Computed values

* AuGaS2 (I-42d, No. 122): r2SCAN onset of strong absorption (10 per μm) 2.160 eV, reflectance at 589 nm 28.08 %, refractive index at 193 nm 2.466
* Sr2CuInO3S (P4/nmm): r2SCAN onset of strong absorption (10 per μm) 3.170 eV, reflectance at 589 nm 16.41 %, refractive index at 589 nm 2.355, extinction coefficient at 589 nm 0.111, refractive index at 193 nm 2.388, extinction coefficient at 193 nm 0.952
* Cs6OS2 (P-3m1), at 0.5 GPa: PBEsol onset of strong absorption (10 per μm) 2.822 eV, reflectance at 589 nm 17.69 %, refractive index at 589 nm 2.452, extinction coefficient at 589 nm 0.000, refractive index at 193 nm 1.511, extinction coefficient at 193 nm 0.843
* β-NiC2O4: HSE06 (remark: doubtful: the result may have an error that comes from the set-up or the analysis) onset of strong absorption (10 per μm) 5.033 eV, reflectance at 589 nm 9.154 %, refractive index at 589 nm 1.868, refractive index at 193 nm 2.089, extinction coefficient at 193 nm 0.491
* Na2MgIBr3 (Immm, No. 71), under 1.5 GPa: HSE06 onset of strong absorption (10 per μm) 5.645 eV, reflectance at 589 nm 7.831 %, refractive index at 589 nm 1.777, extinction coefficient at 589 nm 0.000, refractive index at 193 nm 2.318, extinction coefficient at 193 nm 0.352
* PtZr2S3Se3 (R3, No. 146): r²SCAN+D3(BJ) onset of strong absorption (10 per μm) 1.436 eV, reflectance at 589 nm 37.48 %, refractive index at 589 nm 3.680, extinction coefficient at 589 nm 1.282, refractive index at 193 nm 1.741, extinction coefficient at 193 nm 1.608
* Sr2TiPtO6 (Fm-3m, No. 225): HSE06 onset of strong absorption (10 per μm) 3.990 eV, reflectance at 589 nm 17.34 %, refractive index at 589 nm 2.427, extinction coefficient at 589 nm 0.000, refractive index at 193 nm 2.305, extinction coefficient at 193 nm 1.646
* Y3GaO6 (Cmc21): mBJ onset of strong absorption (10 per μm) 6.467 eV, reflectance at 589 nm 9.075 %, refractive index at 589 nm 1.862, extinction coefficient at 589 nm 0.000, refractive index at 193 nm 2.435, extinction coefficient at 193 nm 0.133
* Li3TaO4 (I-43m, No. 217): DD-RSH-CAM onset of strong absorption (10 per μm) 8.066 eV, reflectance at 589 nm 8.525 %, refractive index at 589 nm 1.825, extinction coefficient at 589 nm 0.000, refractive index at 193 nm 2.082, extinction coefficient at 193 nm 0.000
* chalcopyrite AgGaS2 (I-42d, No. 122), +2.4% isotropic strain within the (100) plane: r²SCAN0 onset of strong absorption (10 per μm) 4.204 eV, reflectance at 589 nm 16.59 %, refractive index at 589 nm 2.375, extinction coefficient at 589 nm 0.000, refractive index at 193 nm 2.784, extinction coefficient at 193 nm 1.029 [lab value: unstrained AgGaS2 (chalcopyrite, I-42d): refractive index = 2.4 (mid-infrared)]
* PbGe2SSe2 (Imm2), at 2 GPa: r²SCANh onset of strong absorption (10 per μm) 1.550 eV, reflectance at 589 nm 50.69 %, refractive index at 589 nm 5.306, extinction coefficient at 589 nm 1.812, refractive index at 193 nm 1.065, extinction coefficient at 193 nm 2.111
* PbGe3Te4 (R3m, No. 160), under 2 GPa: PBEsol0 onset of strong absorption (10 per μm) 1.877 eV, reflectance at 589 nm 55.94 %, refractive index at 589 nm 6.636, extinction coefficient at 589 nm 1.394, refractive index at 193 nm 1.180, extinction coefficient at 193 nm 2.102
* Cd5BeSSe5 (P3m1, No. 156): PBEsol onset of strong absorption (10 per μm) 2.603 eV, reflectance at 589 nm 23.92 %, refractive index at 589 nm 2.870, extinction coefficient at 589 nm 0.335, refractive index at 193 nm 1.990, extinction coefficient at 193 nm 2.149
* CuAlS2 (P6_3/mmc, No. 194): r2SCAN onset of strong absorption (10 per μm) 2.874 eV, reflectance at 589 nm 23.34 %, refractive index at 589 nm 2.869, extinction coefficient at 589 nm 0.013, refractive index at 193 nm 2.686, extinction coefficient at 193 nm 1.406 [lab value: CuAlS2 (chalcopyrite, I-42d): refractive index = 2.4]
* PtC2O4 (P2_1/c, No. 14): r2SCAN onset of strong absorption (10 per μm) 1.837 eV, reflectance at 589 nm 21.00 %, refractive index at 589 nm 2.078, extinction coefficient at 589 nm 1.024, refractive index at 193 nm 2.026, extinction coefficient at 193 nm 0.913
* BaVSbO6 (P312), on the lattice of BaTaSbO6: HSE06 onset of strong absorption (10 per μm) 3.597 eV, reflectance at 589 nm 13.54 %, refractive index at 589 nm 2.165, extinction coefficient at 589 nm 0.000, refractive index at 193 nm 2.327, extinction coefficient at 193 nm 0.950